Simulation summary

Crystal & Method & Remark & 200 °C forward rate constant, log10(k/s⁻¹) & 300 °C forward rate constant, log10(k/s⁻¹) & 400 °C forward rate constant, log10(k/s⁻¹) & log10(k_rev/s⁻¹) at 300 °C, per site at unit coverages \\
\hline
MoOF3* → MoF3* + O* on Mo(111) & harmonic transition-state theory on optB88-vdW//rev-vdW-DF2 & the same calculation in rev-vdW-DF2 missed its lab check on barriers & 5.6 & 6.9 & 7.8 & 3.5 \\
the reaction NH* → H* + N* on Ru(10-11) & harmonic transition-state theory on RPBE//rev-vdW-DF2 & - & 2.4 & 4.4 & 5.7 & 2.9 \\